Calculated properties

Task: estimate the PBE result for the SnSiO4(010) surface (space group Cmmm, #65) (13.0 Å film).
Answer: γ_surf 1.03 J/m2

Q: What does r2SCAN+D3(BJ)-ATM give for Br substituting for Se (site 4 of 4) in Pt3S2Se4 (space group P3m1) (25% Br) (remark: doubtful: it relaxed to a cell whose proportions differ from the given one's by over 8%)?
A: The N(E) within ~0.4 eV of EF is 0.404 states/eV per atom.

Q: What does PBE give for MgZnTe2 (space group Cm, #8)?
A: The unit cell dimension a is 7.740 Å, the lattice constant b is 4.472 Å, the c-axis lattice parameter is 14.77 Å, the ρ is 4.480 g/cm^3, the mean nearest-neighbour distance is 2.725 Å and the average distance d_avg from Te to the 4 nearest atoms is 2.749 Å.

Task: estimate the PBEsol result for a neutral La-on-Tb antisite in TbLaCo4 (space group F-43m) (24-atom cell).
Answer: N(E) within ~0.4 eV of EF 1.960 states/eV per atom, spin polarization around the Fermi energy -56.14 %, net magnetic moment of the simulation cell (spin only) 24.94 μB and largest atomic spin magnetic moment 5.875 μB

Q: What does PBEsol give for V_Zn⁰ (7-fold site) in NaScZn4As4 (space group P-1, #2) (30-atom cell, from the pure elements)?
A: The E_form is 1.34 eV.

Q: What does r2SCAN give for the (010) surface of Zr4CN3 (space group C2/m) (6.4 Å film)?
A: The workfunction is 3.64 eV.

Q: What does HSE06@PBE give for the B2NP(11-20) surface (space group P3m1, #156) (8.6 Å film)?
A: The ionisation energy is 5.02 eV.

Task: estimate the mBJ result for Mo_V in KVH3 (space group Pm-3m, #221) (1 in 8).
Answer: net magnetic moment of the simulation cell (spin only) 1 μB and largest atomic spin magnetic moment 2.626 μB